{"formula": "glassy Hf0.65Sc0.35O1.82", "xc": "r²SCAN+rVV10", "remark": "a learned potential made the glass; this method failed its lab check; its conductivities tend to be low", "κAF at 300 K [W m-1 K-1]": 0.863, "300 K thermal diffusivity [mm²/s]": 0.340}
{"formula": "glassy Zr0.5Ta0.19Ti0.17Al0.14O2.02", "xc": "r²SCAN+rVV10", "remark": "a learned potential made the glass; this method failed its lab check; its conductivities tend to be low", "κAF at 300 K [W m-1 K-1]": 0.953, "300 K thermal diffusivity [mm²/s]": 0.383}
{"formula": "amorphous As27Te29S27Se17", "xc": "r²SCAN+rVV10", "remark": "a learned potential made the glass; this method failed its lab check; its conductivities tend to be low", "κAF at 300 K [W m-1 K-1]": 0.135, "300 K thermal diffusivity [mm²/s]": 0.104}
{"formula": "glassy silicon magnesium oxynitride (Mg/(Si+Mg) = 0.2, N/(N+O) = 0.16)", "xc": "r²SCAN+rVV10", "remark": "a learned potential made the glass; this method failed its lab check; its conductivities tend to be low", "κAF at 300 K [W m-1 K-1]": 1.02, "300 K thermal diffusivity [mm²/s]": 0.521}
{"formula": "glassy Zr0.5Hf0.27La0.23O1.89", "xc": "r²SCAN+rVV10", "remark": "a learned potential made the glass; this method failed its lab check; its conductivities tend to be low", "κAF at 300 K [W m-1 K-1]": 0.850, "300 K thermal diffusivity [mm²/s]": 0.353}
{"formula": "glassy Al0.53Si0.29B0.18O1.65", "xc": "r²SCAN+rVV10", "remark": "a learned potential made the glass; this method failed its lab check; its conductivities tend to be low", "κAF at 300 K [W m-1 K-1]": 0.980, "300 K thermal diffusivity [mm²/s]": 0.483}
{"formula": "amorphous As25S75", "xc": "r²SCAN+rVV10", "remark": "a learned potential made the glass; this method failed its lab check; its conductivities tend to be low", "κAF at 300 K [W m-1 K-1]": 0.153, "300 K thermal diffusivity [mm²/s]": 0.113}
{"formula": "amorphous Al51Ca49 oxide", "xc": "r²SCAN+rVV10", "remark": "a learned potential made the glass; this method failed its lab check; its conductivities tend to be low", "κAF at 300 K [W m-1 K-1]": 1.05, "300 K thermal diffusivity [mm²/s]": 0.472}
{"formula": "glassy As-Se-Ge (30 at.% Se and 20 at.% Ge, balance As)", "xc": "r²SCAN+rVV10", "remark": "a learned potential made the glass; this method failed its lab check; its conductivities tend to be low", "κAF at 300 K [W m-1 K-1]": 0.169, "300 K thermal diffusivity [mm²/s]": 0.116}
{"formula": "glassy silicon aluminum oxynitride (Al/(Si+Al) = 0.13, N/(N+O) = 0.76)", "xc": "r²SCAN+rVV10", "remark": "a learned potential made the glass; this method failed its lab check; its conductivities tend to be low", "κAF at 300 K [W m-1 K-1]": 1.35, "300 K thermal diffusivity [mm²/s]": 0.656}
{"formula": "glassy Al0.53Zr0.47O1.73", "xc": "r²SCAN+rVV10", "remark": "a learned potential made the glass; this method failed its lab check; its conductivities tend to be low", "κAF at 300 K [W m-1 K-1]": 1.17, "300 K thermal diffusivity [mm²/s]": 0.455}
{"formula": "amorphous Al62Si38 oxynitride with 43% N", "xc": "r²SCAN+rVV10", "remark": "a learned potential made the glass; this method failed its lab check; its conductivities tend to be low", "κAF at 300 K [W m-1 K-1]": 1.30, "300 K thermal diffusivity [mm²/s]": 0.588}
{"formula": "glassy B0.5Y0.32Al0.18O1.5", "xc": "r²SCAN+rVV10", "remark": "a learned potential made the glass; this method failed its lab check; its conductivities tend to be low", "κAF at 300 K [W m-1 K-1]": 0.707, "300 K thermal diffusivity [mm²/s]": 0.325}
{"formula": "glassy Te0.5Ge0.45Se0.05", "xc": "r²SCAN+rVV10", "remark": "a learned potential made the glass; this method failed its lab check; its conductivities tend to be low", "κAF at 300 K [W m-1 K-1]": 0.174, "300 K thermal diffusivity [mm²/s]": 0.131}
{"formula": "glassy silicon-carbon-nitrogen-hydrogen (33 at.% Si, 11 at.% C, 28 at.% N and 28 at.% H, 2.725 g/cm3)", "xc": "r²SCAN+rVV10", "remark": "a learned potential made the glass; this method failed its lab check; its conductivities tend to be low", "κAF at 300 K [W m-1 K-1]": 1.13, "300 K thermal diffusivity [mm²/s]": 0.523}
{"formula": "glassy Te0.51Ge0.4Sb0.09", "xc": "r²SCAN+rVV10", "remark": "a learned potential made the glass; this method failed its lab check; its conductivities tend to be low", "κAF at 300 K [W m-1 K-1]": 0.174, "300 K thermal diffusivity [mm²/s]": 0.134}
{"formula": "amorphous Al70Nb24La6 oxide", "xc": "r²SCAN+rVV10", "remark": "a learned potential made the glass; this method failed its lab check; its conductivities tend to be low", "κAF at 300 K [W m-1 K-1]": 1.05, "300 K thermal diffusivity [mm²/s]": 0.448}